* zinc indium gallium oxide (ZnInGaO$_{4}$) (R3m), Fe$_{\mathrm{Ga}}$, ordered approximant, 1e20 defects/cc, each with charge +1 and 4 unpaired e⁻, excl. free-carrier scattering, directional avg.: PBEsol (partly with r²SCAN force constants) + T-matrix and Boltzmann transport (remark: the same calculation in r2SCAN missed its lab check on dopants that give free carriers; the defect's scattering is probably a little low; leaves out scattering by the defect's spin or reorientation; the change in the bonds probably reaches beyond the atoms calculated; the real, disordered material conducts heat much less well) κ$_{L}$ (300 K, defect IFC perturbation only) 22.3 W/m·K
* beta-SiC, O$_{\mathrm{i}}$, with 1 × 10²⁰ cm⁻³ of charge-neutral defects: HSE06 (partly with r²SCAN force constants) + T-matrix and Boltzmann transport (remark: the same calculation in r2SCAN missed its lab check; from a small supercell, whose images affect the defect strongly; rough, as an atom is too loosely held to be harmonic) phonon thermal conductivity k$_{ph}$ at 300 K for a Casimir length of 20 nm 32.8 W/m·K, phonon thermal conductivity k$_{ph}$ at 300 K for a Casimir length of 100 nm 77.5 W/m·K, phonon thermal conductivity k$_{ph}$ at 300 K for a Casimir length of 1000 nm 146 W/m·K
* zinc-blende InAs, Fe$_{\mathrm{In}}$, charge-neutral, N↑ − N↓ = 5: r²SCAN + T-matrix and Boltzmann transport (remark: this method missed its lab check; leaves out scattering by the defect's spin or reorientation; the host's gap nearly or wholly closes in this functional) phonon thermal conductivity at 300 K and a defect density of 1 × 10¹⁷ cm⁻³ 24.2 W/m·K, lattice thermal conductivity at 300 K for a defect concentration of 1 × 10¹⁸ cm⁻³ 24.1 W/m·K, phononic thermal conductivity at 300 K with 1 × 10¹⁹ defects per cubic centimetre 23.3 W/m·K, lattice thermal conductivity κ$_{L}$ (300 K, 1e20 defects/cm³) 18.8 W/m·K, κ$_{L}$ at 300 K with 1 × 10²¹ defects/cm³ 9.59 W/m·K
* cubic BAs, C$_{\mathrm{B}}$, defect charge +1, concentration 1e20 cm⁻³, carrier-phonon scattering not included: r²SCAN + T-matrix and Boltzmann transport (remark: this method missed its lab check on dopants that give free carriers) LTC at 300 K with the defect modelled solely by its mass difference ΔM 1450 W/m·K, κ$_{L}$ (300 K, defect IFC perturbation only) 693 W/m·K
* sapphire (Al$_{2}$O$_{3}$), Sn$_{\mathrm{Al}}$, defects of charge +1 at 1×10²⁰ cm⁻³, no scattering by free electrons or holes, mean over crystal directions: HSE06 (partly with r²SCAN force constants) + T-matrix and Boltzmann transport (remark: the same calculation in r2SCAN missed its lab check on dopants that give free carriers; the defect's scattering is probably a little low) phonon thermal conductivity k$_{ph}$ at 300 K for a Casimir length of 20 nm 10.8 W/m·K, phonon thermal conductivity k$_{ph}$ at 300 K for a Casimir length of 100 nm 16.5 W/m·K, phonon thermal conductivity k$_{ph}$ at 300 K for a Casimir length of 1000 nm 23.4 W/m·K
* c-BN, Ru$_{\mathrm{B}}$, charge state +1, free-carrier scattering neglected: r²SCAN + T-matrix and Boltzmann transport (remark: this method missed its lab check on dopants that give free carriers; the defect's scattering is probably a little low) phonon thermal conductivity at 300 K and a defect density of 1 × 10¹⁷ cm⁻³ 809 W/m·K, lattice thermal conductivity at 300 K for a defect concentration of 1 × 10¹⁸ cm⁻³ 779 W/m·K, phononic thermal conductivity at 300 K with 1 × 10¹⁹ defects per cubic centimetre 660 W/m·K, lattice thermal conductivity κ$_{L}$ (300 K, 1e20 defects/cm³) 340 W/m·K, κ$_{L}$ at 300 K with 1 × 10²¹ defects/cm³ 90.0 W/m·K
* MgO (Fm-3m), Ce on Mg's site, charge +2, no free-carrier scattering, 1e20 defects/cm³: r²SCAN + T-matrix and Boltzmann transport (remark: this method missed its lab check on dopants that give free carriers) LTC at 300 K with the defect modelled solely by its mass difference ΔM 43.0 W/m·K
* zinc-blende InP, Cd$_{\mathrm{In}}$, defect charge -1, concentration 1e20 cm⁻³, carrier-phonon scattering not included: r²SCAN + T-matrix and Boltzmann transport (remark: this method missed its lab check on dopants that give free carriers) LTC at 300 K with the defect modelled solely by its mass difference ΔM 64.1 W/m·K
* w-InN, Ge$_{\mathrm{In}}$, defects of charge +1 at 1×10²⁰ cm⁻³, no scattering by free electrons or holes, mean over crystal directions: r²SCAN + T-matrix and Boltzmann transport (remark: this method missed its lab check on dopants that give free carriers; the defect's scattering is probably a little low) κ$_{L}$ (300 K, defect IFC perturbation only) 78.7 W/m·K
* α-GaN, Co$_{\mathrm{Ga}}$, q = -1, S = 3/2, n$_{def}$ = 1×10²⁰ cm⁻³, without phonon–carrier scattering, orientational average: PBEsol (partly with r²SCAN force constants) + T-matrix and Boltzmann transport (remark: the same calculation in r2SCAN missed its lab check on dopants that give free carriers; the defect's scattering is probably a little low; leaves out scattering by the defect's spin or reorientation) κ$_{L}$ (300 K, defect IFC perturbation only) 160 W/m·K
* monoclinic HfO2 (P21/c), P on Hf's site, charge -1, P relaxed off the site, no free-carrier scattering, 1e20 defects/cm³, averaged over directions: HSE06 (partly with r²SCAN force constants) + T-matrix and Boltzmann transport (remark: the same calculation in r2SCAN missed its lab check on dopants that give free carriers; the host's anharmonic force constants fit less well than usual) LTC at 300 K with the defect modelled solely by its mass difference ΔM 12.3 W/m·K
* rutile SnO$_{2}$, Mg$_{\mathrm{Sn}}$, defects of charge -2 at 1×10²⁰ cm⁻³, no scattering by free electrons or holes, mean over crystal directions: PBEsol (partly with r²SCAN force constants) + T-matrix and Boltzmann transport (remark: the same calculation in r2SCAN missed its lab check on dopants that give free carriers; the defect's scattering is probably a little low) phonon thermal conductivity k$_{ph}$ at 300 K for a Casimir length of 20 nm 9.35 W/m·K, phonon thermal conductivity k$_{ph}$ at 300 K for a Casimir length of 100 nm 16.5 W/m·K, phonon thermal conductivity k$_{ph}$ at 300 K for a Casimir length of 1000 nm 24.8 W/m·K
* β-Ga2O3 (C2/m), Co on Ga's site, octahedral Ga site, neutral, 1e20 defects/cm³, averaged over directions: r²SCAN + T-matrix and Boltzmann transport (remark: this method missed its lab check) phonon thermal conductivity k$_{ph}$ at 300 K for a Casimir length of 20 nm 5.89 W/m·K, phonon thermal conductivity k$_{ph}$ at 300 K for a Casimir length of 100 nm 9.73 W/m·K, phonon thermal conductivity k$_{ph}$ at 300 K for a Casimir length of 1000 nm 14.8 W/m·K
* diamond (C), substitutional vanadium atom, +1 charge state, V displaced from the lattice site on relaxation, without phonon–carrier scattering: PBEsol (partly with r²SCAN force constants) + T-matrix and Boltzmann transport (remark: the same calculation in r2SCAN missed its lab check on dopants that give free carriers; from a small supercell, whose images affect the defect strongly) phonon thermal conductivity at 300 K and a defect density of 1 × 10¹⁷ cm⁻³ 2290 W/m·K, lattice thermal conductivity at 300 K for a defect concentration of 1 × 10¹⁸ cm⁻³ 2130 W/m·K, phononic thermal conductivity at 300 K with 1 × 10¹⁹ defects per cubic centimetre 1450 W/m·K, lattice thermal conductivity κ$_{L}$ (300 K, 1e20 defects/cm³) 571 W/m·K
* zinc-blende GeSi (F-43m), Ga on Si's site, ordered model, charge -1, no free-carrier scattering: PBEsol (partly with r²SCAN force constants) + T-matrix and Boltzmann transport (remark: the same calculation in r2SCAN missed its lab check on dopants that give free carriers; the real, disordered material conducts heat much less well) phonon thermal conductivity at 300 K and a defect density of 1 × 10¹⁷ cm⁻³ 109 W/m·K, lattice thermal conductivity at 300 K for a defect concentration of 1 × 10¹⁸ cm⁻³ 107 W/m·K, phononic thermal conductivity at 300 K with 1 × 10¹⁹ defects per cubic centimetre 97.2 W/m·K, lattice thermal conductivity κ$_{L}$ (300 K, 1e20 defects/cm³) 64.4 W/m·K, κ$_{L}$ at 300 K with 1 × 10²¹ defects/cm³ 30.3 W/m·K
* zinc-blende GaAs, H$_{\mathrm{As}}$, charge state -2, off-site H (interstitial–vacancy-like), free-carrier scattering neglected, defect concentration 1×10²⁰ cm⁻³: r²SCAN + T-matrix and Boltzmann transport (remark: this method missed its lab check on dopants that give free carriers; may not be converged in the phonon mesh; rough, as an atom is too loosely held to be harmonic) LTC at 300 K with the defect modelled solely by its mass difference ΔM 34.8 W/m·K
* monoclinic ZrO2 (P21/c), Zn on Zr's site, charge -2, no free-carrier scattering, 1e20 defects/cm³, axes a < b < c: r²SCAN + T-matrix and Boltzmann transport (remark: this method missed its lab check on dopants that give free carriers; the defect's scattering is probably a little low; the host's anharmonic force constants fit less well than usual) κ$_{ph}$ (∥ a, 300 K) 8.40 W/m·K, κ$_{ph}$ (∥ b, T = 300 K) 9.66 W/m·K, phonon thermal conductivity normal to the (001) plane at 300 K 7.60 W/m·K
* beta-Si$_{3}$N$_{4}$ (P6$_{3}$/m), Hf$_{\mathrm{Si}}$, with 1 × 10²⁰ cm⁻³ of charge-neutral defects: HSE06 (partly with r²SCAN force constants) + T-matrix and Boltzmann transport (remark: the same calculation in r2SCAN missed its lab check; this method makes the pure crystal's conductivity far too high) 300 K lattice thermal conductivity k$_{⊥c}$ 43.4 W/m·K, lattice contribution to the thermal conductivity in the c direction at 300 K 81.7 W/m·K
* bixbyite In$_{2}$O$_{3}$, Sr$_{\mathrm{In}}$, In(S$_{6}$) site, q = -1, without phonon-carrier scattering, n$_{def}$ = 1e20 cm⁻³: r²SCAN + T-matrix and Boltzmann transport (remark: this method missed its lab check on dopants that give free carriers; the defect's scattering is probably a little low) κ$_{L}$ (300 K, defect IFC perturbation only) 11.6 W/m·K
* wurtzite AlN, Sn$_{\mathrm{Al}}$, defect charge +1, concentration 1e20 cm⁻³, carrier-phonon scattering not included: HSE06 (partly with r²SCAN force constants) + T-matrix and Boltzmann transport (remark: the same calculation in r2SCAN missed its lab check on dopants that give free carriers; the defect's scattering is probably a little low) 300 K lattice thermal conductivity k$_{⊥c}$ 136 W/m·K, lattice contribution to the thermal conductivity in the c direction at 300 K 137 W/m·K
* α-BeO, H$_{\mathrm{i}}$, defects of charge -1 at 1×10²⁰ cm⁻³, no scattering by free electrons or holes, mean over crystal directions: r²SCAN + T-matrix and Boltzmann transport (remark: this method missed its lab check on dopants that give free carriers; the defect's scattering is probably a little low) lattice thermal conductivity κ$_{L}$ at 300 K with the defect modeled as a massless force-constant perturbation 192 W/m·K
* B3 AlSb, Ga$_{\mathrm{Al}}$, with 1 × 10²⁰ cm⁻³ of charge-neutral defects: r²SCAN + T-matrix and Boltzmann transport (remark: this method missed its lab check) phonon thermal conductivity k$_{ph}$ at 300 K for a Casimir length of 20 nm 5.79 W/m·K, phonon thermal conductivity k$_{ph}$ at 300 K for a Casimir length of 100 nm 14.7 W/m·K, phonon thermal conductivity k$_{ph}$ at 300 K for a Casimir length of 1000 nm 30.8 W/m·K
* zinc-blende AlP (F$\bar{4}$3m), S$_{\mathrm{P}}$, defect charge +1, concentration 1e20 cm⁻³, carrier-phonon scattering not included: r²SCAN + T-matrix and Boltzmann transport (remark: this method missed its lab check on dopants that give free carriers) LTC at 300 K with the defect modelled solely by its mass difference ΔM 106 W/m·K
* zinc-blende AlAs, P$_{\mathrm{Al}}$, uncharged: PBEsol (partly with r²SCAN force constants) + T-matrix and Boltzmann transport (remark: the same calculation in r2SCAN missed its lab check; from a small supercell, whose images affect the defect strongly; the force constants are rough) phonon thermal conductivity at 300 K and a defect density of 1 × 10¹⁷ cm⁻³ 70.0 W/m·K, lattice thermal conductivity at 300 K for a defect concentration of 1 × 10¹⁸ cm⁻³ 66.1 W/m·K, phononic thermal conductivity at 300 K with 1 × 10¹⁹ defects per cubic centimetre 50.0 W/m·K, lattice thermal conductivity κ$_{L}$ (300 K, 1e20 defects/cm³) 23.6 W/m·K, κ$_{L}$ at 300 K with 1 × 10²¹ defects/cm³ 7.07 W/m·K